Computed values

## aminated monoclinic HfO2(001) (bridging NH2: 3.8 nm⁻², bridging OH: 3.8 nm⁻²), surface Hf atom (bonded to 5 O and N, and to O of the adsorbate; 1.1 Å below the adsorbate-free surface's top heavy atom) beside intact adsorbed O3, coverage 0.95 per nm²
HSE06 ΔSCF on r²SCAN+rVV10 geometries results
remark: its lab check passed, but had no case like this; the surface is metastable, as it has a lower form; its calibration, in a metal, may not carry over; at best metastable, as a reacted form is lower; a bond of the surface opens; less sure for a transition metal in a compound
core-level Hf 4f7/2 binding energy (from the vacuum level of the adsorbate-free surface, calibrated to one measured line): 20.55 eV